Computed values

Formula	Symmetry	Case	Theory	Remark	Result
Ni₃Fe	-	thin (111)-oriented layer, thickness t ≈ 8 Å	PBE	doubtful	spin polarisation in the vicinity of the Fermi level -68.54 %
(110) HfSiO₄ surface	F4̄3m	film 8.8 angstroms in thickness	HSE06	-	ionization potential 6.74 eV